DFT results

vdW-DF-cx run on (100)-oriented TiSiSb surface [P4/nmm], 7.2 Å thick film finished: N(E) within ~0.2 eV of EF = 0.704 states/eV per atom
r2SCAN meta-GGA run on (100)-oriented PbTe3 surface [P4/nmm], 13.4 Å thick film finished: N(E) within ~0.2 eV of EF = 0.141 states/eV per atom
r2SCAN meta-GGA run on NiAgCu2In2 [P3m1], (11-20) surface, 8.8 Å film finished: N(E) within ~0.2 eV of EF = 0.416 states/eV per atom
DFT-LDA run on VMo [P4/nmm], (001) surface, 12.2 Å film (remark: doubtful: the cells may differ in a second way, such as a distortion that only some of them made, so their differences needn't come from the stated change) finished: N(E) within ~0.2 eV of EF = 1.305 states/eV per atom
HSE06 hybrid DFT run on (10-10)-oriented AlSr surface [P6_3/mmc], 7.7 Å thick film finished: N(E) within ~0.2 eV of EF = 0.964 states/eV per atom
HISS+SOC run on (0001)-oriented SnSb3 surface [R-3m], 11.0 Å thick film (remark: doubtful) finished: N(E) within ~0.2 eV of EF = 0.265 states/eV per atom
MS-B86bl run on Nb2Mo [I4/mmm], (001) surface, 9.7 Å film finished: N(E) within ~0.2 eV of EF = 1.149 states/eV per atom
HSE06 hybrid DFT run on (11-20)-oriented NiPd2Co2 surface [R3m], 3.9 Å thick film (remark: doubtful: the run may have ended in a false, metastable or unconverged electronic or spin state) finished: N(E) within ~0.2 eV of EF = 0.190 states/eV per atom, spin polarization near EF = 40.03 %, maximum spin magnetic moment on a single atom = 2.235 μB
rev-vdW-DF2 run on InGe6Te8 [R-3], sheet, 1 layer finished: N(E) within ~0.2 eV of EF = 0.810 states/eV per atom
r2SCAN meta-GGA run on (110)-oriented ZnScLa2 surface [P4mm], 10.0 Å thick film finished: N(E) within ~0.2 eV of EF = 1.137 states/eV per atom
HISS run on (10-10)-oriented Ga3MnCa3Ge2 surface [P-62m], 6.0 Å thick film finished: N(E) within ~0.2 eV of EF = 0.483 states/eV per atom, spin polarization near EF = 17.09 %, maximum spin magnetic moment on a single atom = 4.528 μB
r2SCAN+SOC run on (10-10)-oriented SnPd6Sb2 surface [P-62m], 19.3 Å thick film finished: N(E) within ~0.2 eV of EF = 0.352 states/eV per atom
HSE06 hybrid DFT run on (100)-oriented Au5Ni surface [C2/m], 4.4 Å thick film (remark: doubtful: the cell's symmetry or starting geometry may have kept it from a lower structure) finished: N(E) within ~0.2 eV of EF = 0.343 states/eV per atom
MS1 run on GaAlAsSb [Cm], (010) surface, 10.6 Å film (remark: doubtful) finished: N(E) within ~0.2 eV of EF = 0.330 states/eV per atom
HSE06 hybrid DFT run on (100)-oriented Pt2MgCa2 surface [Immm], 4.3 Å thick film (remark: doubtful) finished: N(E) within ~0.2 eV of EF = 0.416 states/eV per atom
r2SCAN meta-GGA run on (110)-oriented Zn2Fe surface [Cmcm], 10.2 Å thick film finished: N(E) within ~0.2 eV of EF = 0.471 states/eV per atom, maximum spin magnetic moment on a single atom = 2.836 μB
SG4 run on (110)-oriented Zn4AuCa5 surface [P4/mmm], 5.1 Å thick film finished: N(E) within ~0.2 eV of EF = 0.639 states/eV per atom
vdW-DF3-opt2 run on NiRuY2 [Fm-3m] finished: N(E) within ~0.2 eV of EF = 0.572 states/eV per atom, mean magnitude of the group velocity on the Fermi surface = 3.952 10⁵ m/s
r2SCAN meta-GGA run on (11-20)-oriented AlCu3Ag4 surface [R3m], 5.6 Å thick film (remark: doubtful: the k-mesh, or the interpolation on it, may be too coarse) finished: N(E) within ~0.2 eV of EF = 0.287 states/eV per atom
DFT (PBEsol) run on GdCd3 [P63/mmc] finished: N(E) within ~0.2 eV of EF = 0.648 states/eV per atom, spin polarization near EF = -24.69 %, maximum spin magnetic moment on a single atom = 7.088 μB
WC run on TiSi, thin (010)-oriented layer, thickness t ≈ 8 Å finished: N(E) within ~0.2 eV of EF = 0.846 states/eV per atom
vdW-DF2 run on PtSn2NbS8 [P2/m], 2D sheet, thickness 1 layer (remark: doubtful) finished: N(E) within ~0.2 eV of EF = 0.343 states/eV per atom
DFT-LDA run on (100)-oriented Cu3Ag4 surface [C2/m], 9.4 Å thick film finished: N(E) within ~0.2 eV of EF = 0.307 states/eV per atom
WC run on (100)-oriented V3Ti2Si4 surface [P2_1/c], 12.1 Å thick film finished: N(E) within ~0.2 eV of EF = 0.566 states/eV per atom